First-principles data

* YAG (yttrium aluminium garnet) [Ia-3d], Cu-for-Y substitution (Cu<sub>Y</sub>): r2SCAN (remark: this charge state isn't settled) Bader charge on Cu for defect charge state q = +3 1.32 e, Bader charge on Cu for defect charge state q = +1 1.30 e, Bader charge on Cu for defect charge state q = 0 1.29 e, Bader charge on Cu for defect charge state q = -1 1.17 e, Bader charge on Cu for defect charge state q = -2 0.71 e